Compound; Symmetry; Method; Result
tetragonal CdIn₂GeN₄; I4̄2m, tetragonal; r2SCAN's bands fitted to HSE06's (with spin-orbit coupling); input bandgap (HSE06+SOC) 1.15 eV
KGaSb4; Pnma; r2SCAN+rVV10; "G-modulus 19 GPa; E 45 GPa"